Calculated properties

According to HSE06, Al on Hf's site near the interface of monoclinic HfO2(001) on amorphous SiO2 (0.6 Å into the monoclinic HfO₂ layer from interface 2, 7-fold coordinated by O) (remark: one site in one model; this method missed its lab check) has a vertical level above valence band of monoclinic HfO2 (charge 0 to -1) of 3.03 eV, a relaxation energy after the vertical transition (charge 0 to -1) of 1.96 eV and a mass-weighted displacement ΔQ between the charge states (0/-1) of 3.8 amu^½ Å.